HSE06 gives hexagonal CaAg2Sn3 (No. 191) a mean density of states in a window of roughly ±0.2 eV centred on EF of 0.264 states/eV per atom, a shear modulus (VRH average) of 10.21 GPa, a VRH-averaged elastic modulus E of 28.80 GPa, a single-crystal elastic constant C11 of 86.73 GPa, a single-crystal elastic constant C12 of 35.96 GPa and a single-crystal elastic constant C13 of 32.23 GPa.
WC gives tetragonal MgZn4Te4S (No. 82) a calculated Eg^dir of 1.291 eV.
PBEsol gives BaHf2As2 (I4/mmm) an in-plane ρ0 × λ (⊥ c) of 13.24 10⁻¹⁶ Ω m², a ρ0λ along c of 17.37 10⁻¹⁶ Ω m², a Hill-averaged Poisson ratio of 0.266, a longitudinal wave speed cL in a polycrystal of 3.419 km/s, a transverse elastic wave velocity in the polycrystal of 1.932 km/s and a θD^el of 219.5 K.
MVS gives BaSrAl4S4Se4 (C222) (at 4 GPa) a calculated band gap of 4.09 eV.
PBEsol gives Sr3CuAg2As3 (R32) (-3% biaxial strain in the (10-10) plane, other dimensions held) a mean density of states in a window of roughly ±0.2 eV centred on EF of 0.198 states/eV per atom, an elastic strain energy of 19.27 meV atom⁻¹ and a mean biaxial stress (tension positive) of -4.698 GPa.
In the lab, unstrained B (rhombohedral, R-3m) shows a thermal conductivity of 27 W/(m K) (298 K). In the lab, unstrained B (β-B, R-3m) shows a thermal conductivity of 27 W/(m K). In the lab, unstrained B (β-rhombohedral, R-3m) shows a thermal conductivity of 27.4 W/(m K) (298 K). PBEsol predicts that alpha-B (No. 166) (+1.5% [11-20] uniaxial strain) has a min. optical phonon freq. at Γ (imag. as negative) of 487.9 1/cm, a directionally averaged lattice thermal conductivity κL at room temperature of 111.0 W/mK, a κ_lat ⊥ c at room temperature of 86.68 W/mK, a κph ∥ c at room temperature of 159.7 W/mK and a mean κ_lat of the monoisotopic crystal at room temperature of 129.0 W/mK.
r2SCAN predicts that trigonal GaBNP (No. 156) has a cell volume per atom of 11.8 Å³ per atom.
r2SCAN predicts that tetragonal NaZn2AlS4 (No. 121) has an a of 5.709 Å, a c-axis length of 10.34 Å, a ρ of 3.045 g/cm³ and an average nearest-neighbour interatomic distance of 2.329 Å.
r2SCAN+D3(BJ) predicts that triclinic NbTe2Br2 (No. 2) (+4.5% (001) biaxial strain) has an a of 7.102 Å, a b-axis lattice constant of 7.350 Å, a c-axis length of 7.631 Å, a ρ of 5.405 g/cm³, an average nearest-neighbour interatomic distance of 2.779 Å and a minimum first-shell distance around Br of 2.860 Å.
r2SCAN gives tetragonal Si13C (No. 119) (lattice parameters set to Ge13C values) a min. optical phonon freq. at Γ (imag. as negative) of 65.55 1/cm.
PBEsol gives orthorhombic Ti2BC (No. 38) a calculated band gap of 0.00 eV.
PBEsol predicts that Sc5Al2N7 (R-3m) has a heat of formation of -1.81 eV per atom.
r2SCAN gives monoclinic Rb2AcYTe4 (No. 10) (remark: without LO-TO splitting) a top zone-centre optical mode of 154 1/cm.
vdW-DF-cx gives orthorhombic CuPtAl2 (No. 65) a cell volume per atom of 13.8 Å³ per atom.
PBEsol gives tetragonal RuNiCu4 (No. 123) a ρ(300 K) of 11.6 micro-ohm cm.
PBEsol gives cubic YTiInGa (No. 216) (remark: not the ground state) a heat of formation of -0.29 eV per atom.